{"formula": "Ga-N bond-breaking step in wet etching of GaN (modeled by the GaF2(H2O)-NHGa(OH)2(H2O) cluster) by liquid water", "case": "hydrolytic cleavage in neat water with 3 additional explicit waters", "xc": "ωB97M-V/SMD//B3LYP-D4", "remark": "this method missed its lab check; the change with temperature is unreliable; the metal has fewer neighbors than in many solids, so may react far more easily than its film; the metal may hold too few waters; ωB97M-V's barriers on metals are below measured ones; forms with a further bridge, which can be much lower, were left out", "largest free energy barrier at 80 °C measured from the reactants or any preceding minimum [kJ/mol]": 58.5, "log10 of the Eyring rate constant per bond (s⁻¹) in pure water at 80 °C": 4.2, "largest free energy barrier at 160 °C measured from the reactants or any preceding minimum [kJ/mol]": 73.2, "log10 of the Eyring rate constant per bond (s⁻¹) in pure water at 160 °C": 4.1}
{"formula": "the aqueous cleavage of the Si-Ge bond of Si(GeH3)2(OH)-GeH3 (a cluster model of SiGe) by water (helped by H3PO4)", "case": "3 further explicit waters, etchant at 1 mol/L, direct path with no adduct", "xc": "ωB97M-V/SMD//B3LYP-D4", "remark": "this method missed its lab check; the change with temperature is unreliable; ωB97M-V's barriers for Ge and SiGe are far above those from measured etch rates", "largest free energy barrier at 80 °C measured from the reactants or any preceding minimum [kJ/mol]": 108.9, "log10 of the pseudo-first-order Eyring rate constant per bond in s⁻¹ at 80 °C and 1 mol/L etchant": -3.2, "largest free energy barrier at 160 °C measured from the reactants or any preceding minimum [kJ/mol]": 127.1, "log10 of the pseudo-first-order Eyring rate constant per bond in s⁻¹ at 160 °C and 1 mol/L etchant": -2.4}
{"formula": "the aqueous cleavage of the Si-C bond of Si(OH)3-CH3 (a cluster model of a low-k organosilicate) by HF", "case": "6 further explicit waters, etchant at 1 mol/L, associative path", "xc": "ωB97M-V/SMD//B3LYP-D4", "remark": "this method missed its lab check; the change with temperature is unreliable", "largest free energy barrier at 80 °C measured from the reactants or any preceding minimum [kJ/mol]": 175.4, "log10 of the pseudo-first-order Eyring rate constant per bond in s⁻¹ at 80 °C and 1 mol/L etchant": -13.1}
{"formula": "the aqueous cleavage of the Cd-S bond of Cd(OH)(H2O)2-SH (a cluster model of CdS) by OH⁻", "case": "3 further explicit waters, etchant at 1 mol/L, hydrolysis", "xc": "ωB97M-V/SMD//B3LYP-D4", "remark": "this method missed its lab check; the change with temperature is unreliable; the metal has fewer neighbors than in many solids, so may react far more easily than its film; the metal may hold too few waters; ωB97M-V's barriers on metals are below measured ones", "largest free energy barrier at 80 °C measured from the reactants or any preceding minimum [kJ/mol]": 60.5, "log10 of the pseudo-first-order Eyring rate constant per bond in s⁻¹ at 80 °C and 1 mol/L etchant": 3.9}
{"formula": "aqueous-phase rupture of the Si-H bond of the Si model Si(SiH3)F2-H by F⁻ accompanied by NH4⁺", "case": "3 more waters included explicitly, 1 mol dm⁻³ etchant with its components already associated, proceeds associatively", "xc": "ωB97M-V/SMD//B3LYP-D4", "remark": "this method missed its lab check; the change with temperature is unreliable", "ΔG‡ at 80 °C (maximum rise in G from the reactants or any prior on- or off-path minimum) [kJ/mol]": 92.1, "log10 of the pseudo-first-order Eyring rate constant per bond in s⁻¹ at 80 °C and 1 mol/L preassociated etchant": -0.8}
{"formula": "aqueous ScF2(H2O)-NHSc(OH)2(H2O) + H3PO4 reaction (Sc–N cleavage, ScN cluster model)", "case": "extra explicit waters: 3, etchant: 1 M, path: new group binds to the metal first", "xc": "ωB97M-V/SMD//B3LYP-D4", "remark": "this method missed its lab check; the change with temperature is unreliable; the metal has fewer neighbors than in many solids, so may react far more easily than its film; the metal may hold too few waters; ωB97M-V's barriers on metals are below measured ones; forms with a further bridge, which can be much lower, were left out", "ΔG‡ at 80 °C (maximum rise in G from the reactants or any prior on- or off-path minimum) [kJ/mol]": 62.0, "log10 of the pseudo-first-order Eyring rate constant per bond in s⁻¹ at 80 °C and 1 mol/L etchant": 3.7, "ΔG‡ at 160 °C (maximum rise in G from the reactants or any prior on- or off-path minimum) [kJ/mol]": 64.1, "log10 of the pseudo-first-order Eyring rate constant per bond in s⁻¹ at 160 °C and 1 mol/L etchant": 5.2}
{"formula": "the aqueous cleavage of the Si-Si bond of SiF3-Si(SiH3)(GeH3)2 (a cluster model of SiGe) by F⁻", "case": "3 further explicit waters, etchant at 1 mol/L, associative path", "xc": "ωB97M-V/SMD//B3LYP-D4", "remark": "this method missed its lab check; the change with temperature is unreliable", "largest free energy barrier at 80 °C measured from the reactants or any preceding minimum [kJ/mol]": 50.2, "log10 of the pseudo-first-order Eyring rate constant per bond in s⁻¹ at 80 °C and 1 mol/L etchant": 5.4}
{"formula": "aqueous oxidation of the Si-Si bond of SiF3-SiH2CH3 (a cluster model of carbon-doped silicon) by H2O2", "case": "3 extra explicit H2O, [etchant] = 1 M, multistep oxidation pathway", "xc": "ωB97M-V/SMD//B3LYP-D4", "remark": "this method missed its lab check; the change with temperature is unreliable", "largest free energy barrier at 80 °C measured from the reactants or any preceding minimum [kJ/mol]": 82.5, "log10 of the pseudo-first-order Eyring rate constant per bond in s⁻¹ at 80 °C and 1 mol/L etchant": 0.7}
{"formula": "aqueous oxidation of the Si-Ge bond of SiH2-Ge on an edge of a ten-atom cage cut from silicon and capped with H, as on a (100) face, with Si elsewhere (a cluster model of SiGe) by H2O2", "case": "3 extra explicit H2O, [etchant] = 1 M, multistep oxidation pathway", "xc": "ωB97M-V/SMD//B3LYP-D4", "remark": "this method missed its lab check; the change with temperature is unreliable; ωB97M-V's barriers for Ge and SiGe are far above those from measured etch rates", "largest free energy barrier at 80 °C measured from the reactants or any preceding minimum [kJ/mol]": 128.2, "log10 of the pseudo-first-order Eyring rate constant per bond in s⁻¹ at 80 °C and 1 mol/L etchant": -6.1}
{"formula": "Ge–O bond cleavage in Ge(OGeH3)2(OH)-OGeH3 (a cluster model of GeO2) by H2O2 in aqueous solution with the reagent's O–O bond left intact", "case": "associative attack at 1 molar etchant, with 3 more water molecules included explicitly", "xc": "ωB97M-V/SMD//B3LYP-D4", "remark": "this method missed its lab check; the change with temperature is unreliable", "largest free energy barrier at 80 °C measured from the reactants or any preceding minimum [kJ/mol]": 82.8, "log10 of the pseudo-first-order Eyring rate constant per bond in s⁻¹ at 80 °C and 1 mol/L etchant": 0.6}
{"formula": "the aqueous cleavage of the Si-O bond of Si(OH)F2-OSi(OH)3 (a cluster model of SiO2) by OH⁻ with N(CH3)4⁺", "case": "3 further explicit waters, etchant at 1 mol/L, its parts already together, associative path", "xc": "ωB97M-V/SMD//B3LYP-D4", "remark": "this method missed its lab check; the change with temperature is unreliable", "largest free energy barrier at 80 °C measured from the reactants or any preceding minimum [kJ/mol]": 74.0, "log10 of the pseudo-first-order Eyring rate constant per bond in s⁻¹ at 80 °C and 1 mol/L preassociated etchant": 1.9}
{"formula": "Ge(SiH3)3-H + H2O2 + HF in water, oxidation at the Ge-H bond (cluster model of SiGe)", "case": "3 additional explicit water molecules, 1 M preassociated etchant, single-step oxidation", "xc": "ωB97M-V/SMD//B3LYP-D4", "remark": "this method missed its lab check; the change with temperature is unreliable; B3LYP-D4 and ωB97M-V disagree, so the saddle may be misplaced; probably too high, as this functional overestimates saddles with a long O-O bond; ωB97M-V's barriers for Ge and SiGe are far above those from measured etch rates", "largest free energy barrier at 80 °C measured from the reactants or any preceding minimum [kJ/mol]": 155.9, "log10 of the pseudo-first-order Eyring rate constant per bond in s⁻¹ at 80 °C and 1 mol/L preassociated etchant": -10.2}
{"formula": "aqueous cleavage of the Si-Si bond of SiH2-SiH2 in the ring SiH2(SiH2)4 (a cluster model of amorphous silicon) by HF", "case": "direct mechanism with no adduct intermediate, 3 additional explicit waters, etchant concentration 1 mol/L", "xc": "ωB97M-V/SMD//B3LYP-D4", "remark": "this method missed its lab check; the change with temperature is unreliable", "largest free energy barrier at 80 °C measured from the reactants or any preceding minimum [kJ/mol]": 113.1, "log10 of the pseudo-first-order Eyring rate constant per bond in s⁻¹ at 80 °C and 1 mol/L etchant": -3.9}
{"formula": "rupture of the Si–H bond in SiH3-H by hydrolysis in aqueous medium with NH3 as promoter", "case": "associative attack at 1 molar etchant, with 3 more water molecules included explicitly", "xc": "ωB97M-V/SMD//B3LYP-D4", "remark": "this method missed its lab check; the change with temperature is unreliable; rough, as its top isn't a saddle", "largest free energy barrier at 80 °C measured from the reactants or any preceding minimum [kJ/mol]": 102.4, "log10 of the pseudo-first-order Eyring rate constant per bond in s⁻¹ at 80 °C and 1 mol/L etchant": -2.3}
{"formula": "H3PO4-assisted water attack on BF2–OSi(OH)3 with B–O bond rupture in the aqueous phase (molecular model of borosilicate glass)", "case": "associative attack at 1 molar etchant, with 3 more water molecules included explicitly", "xc": "ωB97M-V/SMD//B3LYP-D4", "remark": "this method missed its lab check; the change with temperature is unreliable; a deeper minimum may come first, from which it would be higher", "largest free energy barrier at 80 °C measured from the reactants or any preceding minimum [kJ/mol]": 43.7, "log10 of the pseudo-first-order Eyring rate constant per bond in s⁻¹ at 80 °C and 1 mol/L etchant": 6.4, "largest free energy barrier at 160 °C measured from the reactants or any preceding minimum [kJ/mol]": 43.7}
{"formula": "aqueous AlF2(H2O)-OAl(OH)2(H2O) + HF reaction (Al–O cleavage, Al2O3 cluster model)", "case": "extra explicit waters: 3, etchant: 1 M, path: new group binds to the metal first", "xc": "ωB97M-V/SMD//B3LYP-D4", "remark": "this method missed its lab check; the change with temperature is unreliable; the metal has fewer neighbors than in many solids, so may react far more easily than its film; the metal may hold too few waters; ωB97M-V's barriers on metals are below measured ones; forms with a further bridge, which can be much lower, were left out", "largest free energy barrier at 80 °C measured from the reactants or any preceding minimum [kJ/mol]": 37.6, "log10 of the pseudo-first-order Eyring rate constant per bond in s⁻¹ at 80 °C and 1 mol/L etchant": 7.3}